Cr₄AlB₆ MAB phase (001) surface, half a plane of Cr termination above AlB₆ by DFT (r2SCAN) → mean specific surface energy 3.01 J/m2, average isotropic surface stress (positive = tensile) 0.6 N/m
cubic Cr4 Cu1 Ni1 Se8 (111) surface in #216, Cr termination above Cu and, on the other side, Ni termination above 3 Se by DFT (r2SCAN) → mean specific surface energy 0.76 J/m2, average isotropic surface stress (positive = tensile) 0.1 N/m
cubic C1 In1 Mn3 (110) surface in #221, MnInC termination above 2 Mn and, on the other side, 2 Mn termination above MnInC by DFT (r2SCAN) → mean specific surface energy 1.81 J/m2, average isotropic surface stress (positive = tensile) 1.3 N/m
tetragonal Al8 Fe4 Zr1 (100) surface in #139, ZrAl₄ termination above Al and, on the other side, Al termination above Al and 4 Fe by DFT (r2SCAN) → mean specific surface energy 1.76 J/m2, average isotropic surface stress (positive = tensile) 1.7 N/m
Heusler Rh₂MnSn (111) surface in #225, Rh termination above Sn and, on the other side, Mn termination above Rh by DFT (r2SCAN) → mean specific surface energy 1.87 J/m2, average isotropic surface stress (positive = tensile) 1.2 N/m
Cd5Te4S in R3m, (01-120) surface, ending in Cd5Te4S over Cd5Te4S by r2SCAN+rVV10 → mean specific surface energy 0.36 J/m2, average isotropic surface stress (positive = tensile) 0.3 N/m
Mg3MnNi2 in Fd-3m, (100) surface, ending in 2 Mn over 2 Ni and, on the other side, ending in 2 Ni over Mg by DFT (r2SCAN) → mean specific surface energy 1.42 J/m2, average isotropic surface stress (positive = tensile) 0.5 N/m
ZnTi3N2 in P63/mmc, (10-11) surface, ending in Zn (out of ZnN) over Ti, Ti, N (out of ZnN), Ti, N, ZnN and Ti and, on the other side, ending in Ti over N, Zn (out of ZnN), Ti, Ti, Ti, N (out of ZnN) and N by DFT (r2SCAN) → mean specific surface energy 1.90 J/m2, average isotropic surface stress (positive = tensile) 1.8 N/m
triclinic Lu4 O12 Zr3 (1-32) surface in #1, O termination above Lu₄Zr₃O₁₁ and, on the other side, Lu₄Zr₃O₁₁ termination above O by DFT (r2SCAN) → mean specific surface energy 1.46 J/m2, occupied surface-state level above the bulk VBM 0.61 eV, depth of empty surface states below the conduction band minimum 0.34 eV, average isotropic surface stress (positive = tensile) 1.3 N/m
Ta4Rh5Sb5 in I-4, (110) surface, ending in Sb over Rh and, on the other side, ending in Rh over TaSb by DFT (r2SCAN) → mean specific surface energy 1.62 J/m2, average isotropic surface stress (positive = tensile) 1.5 N/m
tetragonal Fe3 O12 Ru1 Sr4 (001) surface in #123, Fe₂O₄ termination above Sr₂O₂ and, on the other side, Sr₂O₂ termination above FeRuO₄ by DFT (r2SCAN) → mean specific surface energy 1.26 J/m2, average isotropic surface stress (positive = tensile) 2.5 N/m
double perovskite Sr₂InIrO₆ (001) surface, 2 O termination above InIr and, on the other side, Sr₂O₂ termination above 2 O by DFT (r2SCAN) → mean specific surface energy 1.26 J/m2, average isotropic surface stress (positive = tensile) 0.9 N/m